First-principles data

According to DFT-PBEsol, monoclinic Ag$_2$GeS$_3$ (P2$_1$/c) has an energy of formation of -0.22 eV per atom. Experiment gives Ag2GeS3 (Cmc21) a formation enthalpy of -198 kJ/mol (298 K, EMF).

At the r2SCAN+D3(BJ)-ATM level, neutral hydrogen in an interstitial position (H$_{\mathrm{i}}$) in orthorhombic Ti$_2$Si$_3$C$_5$ (Imm2) (50 atoms per supercell, pure elements as reference) shows a defect formation energy of 0.59 eV.

At the DFT (LDA) level, the (001) surface of Zr2IrP (P21/m) (7.1 Å film) shows a work function of 2.36 eV.

According to DFT-r2SCAN, a cubic WMn$_2$Al(1 1 0) slab (Fm$\bar{3}$m) (6.2 Å thick layer) has a net moment of 1.00 μB per atom.

At the EV93 level, a neutral oxygen vacancy (VO) (next to 5 Mg and 1 Ni) in tetragonal Mg$_6$CoNiO$_8$ (P4/mmm) (32 atoms/cell) (remark: doubtful: the moment doesn't fit the electron count, so bands are partly filled on this k-mesh) shows a net spin moment of the cell of 9.319 μB and a largest spin moment on one atom of 2.586 μB.

According to DFT-HSE06, an orthorhombic Ca$_2$Ni(0 1 0) slab (Pnma) (5.9 Å thick layer) (remark: doubtful) has a density of states within about 0.2 eV of the Fermi level of 0.418 states/eV per atom.

According to r2SCAN+SOC, the (100) surface of CaTl2Br4 (C2/m) (12.2 Å film) (remark: doubtful: it includes the strain energy of another functional's geometry) has a surface energy of 0.08 J/m².

At the r2SCAN+rVV10 level, a copper-for-calcium substitution (CuCa) in rhombohedral CaMnF$_6$ (R$\bar{3}$) (on 1 of 4 sublattice sites) shows a substitution energy of 8.09 eV.

According to DFT-r2SCAN, a neutral Fe vacancy in Fe2Pd9Ni (P4/mmm) (48-atom cell) has a density of states within about 0.4 eV of the Fermi level of 0.853 states/eV per atom, a spin polarisation near the Fermi level of -46.19 % and a largest spin moment on one atom of 3.567 μB.

According to N12, neutral iridium on the calcium site (IrCa) (14-fold site) in orthorhombic Ca$_5$Ir$_2$Bi (Fmmm) (32 atoms per supercell, pure elements as reference) (remark: doubtful: it includes the strain energy of another functional's geometry) has a defect formation energy of 1.37 eV.

According to rigid-ion Morse (force field), orthorhombic TiSi$_3$O$_8$ (Immm) has an elastic Debye temperature of 911.7 K.

At the DFT-PBEsol level, a monoclinic CsPdTe(0 1 0) slab (C2/m) (6.9 Å thick layer) shows an electron affinity of 3.33 eV.

At the r2SCAN+SOC level, neutral magnesium on the zirconium site (MgZr) (site 2 of 2) in hexagonal MgZr$_4$InC$_2$ (P$\bar{6}$m2) (32 atoms/cell) shows a density of states within about 0.4 eV of the Fermi level of 0.488 states/eV per atom.

At the DFT-PBEsol level, a hafnium-for-tungsten substitution (HfW) (5-fold site) in triclinic La$_2$W$_2$O$_9$ (P$\bar{1}$) (on 1 of 4 sublattice sites) (remark: doubtful: the cell isn't fully relaxed) shows a substitution energy of 1.42 eV.

According to DFT-PBEsol, a substitutional lutetium impurity at the dysprosium site in DyAu2In (Fm-3m) (1-in-8 replacement) (remark: doubtful: the run may have ended in a false, metastable or unconverged electronic or spin state) has a substitution energy of 0.30 eV.

According to DFT-PBEsol, W2IrRh (I4/mmm) has an elastic Debye temperature of 431.2 K.

At the r2SCAN+D3(BJ) level, a trigonal ScPd$_2$AgGa$_2$(11$\bar{2}$0) slab (P$\bar{3}$m1) (8.8 Å thick layer) shows a surface energy of 1.67 J/m².

According to DFT-r2SCAN, orthorhombic Pb$_3$ZnSSe$_3$ (Amm2) has a highest zone-centre vibration of the computed cell of 231.0 cm⁻¹.

According to DFT-PBEsol, tetragonal Pt$_5$GeP (P4/mmm) has a density of states within about 0.4 eV of the Fermi level of 0.461 states/eV per atom.

According to MACE-MPA-0 (machine-learned potential), neutral vanadium on the hafnium site in trigonal Hf$_2$TiV$_2$Se$_{10}$ (P$\bar{3}$m1) (45 atoms per supercell, pure elements as reference) (remark: doubtful: it includes the strain energy of another functional's geometry) has a defect formation energy of 2.04 eV.

At the PBEsol+DMFT level, Fe substituting for Al in Sr2AlNbO6 (Fm-3m) (1 in 4) shows a largest lasting moment of a d shell in the paramagnet of 4.628 μB and a largest instantaneous moment of a d shell of 4.663 μB.

At the DFT-PBEsol level, a tetragonal VMoRu(1 0 0) slab (P4/nmm) (12.1 Å thick layer) shows a surface energy of 3.17 J/m².

At the DFT-HSE06 level, a neutral nickel vacancy (VNi) (next to 6 Au and 6 Ni) in trigonal Ni$_7$Au$_2$ (P$\bar{3}$1m) (27 atoms/cell) shows a density of states within about 0.4 eV of the Fermi level of 0.305 states/eV per atom, a spin polarisation near the Fermi level of -38.44 %, a net spin moment of the cell of 17.34 μB and a largest spin moment on one atom of 1.020 μB.

According to HSEsol, an orthorhombic TiCoP(0 1 0) slab (Pnma) (5.3 Å thick layer) has a calculated band gap of 0.00 eV.

According to N12, HfCu4Zn4 (I4/mmm) (remark: doubtful: it includes the strain energy of another functional's geometry) has an energy of formation of -0.05 eV per atom.

At the SevenNet-l3i5 (machine-learned potential) level, orthorhombic Cs$_2$Zn$_3$Cd$_5$P$_2$As$_4$ (Fmm2) shows a highest zone-centre vibration of the computed cell of 214.2 cm⁻¹.

According to HSE06@PBE, the (001) surface of SiGe (C2/m) (13.4 Å film, hydrogen-capped) (remark: doubtful: the cell's symmetry or starting geometry may have kept it from a lower structure) has a calculated band gap of 1.61 eV. In experiments on Si0.5Ge0.5 (alloy, amorphous), the optical gap is 1.45 eV (film, hydrogenated a-Si,Ge:H, about 50 at.% Ge, glow discharge, Tauc plot).

According to DFT-PBEsol, WNbTi8N10 (Cmmm) (remark: doubtful: the cell and its end members may not have kept one structure) has an energy of mixing from Ti4NbN5 and Ti4WN5 in the I4/mmm structure of -1.847 meV/atom.

According to DD-RSH-CAM, Ga5AlAs4Sb2 (Pmm2) (remark: doubtful: the k-mesh, or the interpolation on it, may be too coarse) has a calculated widest gap near the Fermi level of 1.011 eV and a calculated gap between filled and empty levels of 1.011 eV.

According to r2SCAN+D3(BJ), Mo2Ga2C (P63/mmc) has a density of states within about 0.4 eV of the Fermi level of 0.390 states/eV per atom.

According to DFT (LDA), a neutral Se-on-Pb antisite in PbCd3SSe3 (Pmm2) (32-atom cell, from the pure elements) (remark: doubtful: it includes the strain energy of another functional's geometry) has a defect formation energy of 1.41 eV.

At the rVV10 level, Sb2CrS6 (C2/m) shows a bulk modulus of 38 GPa.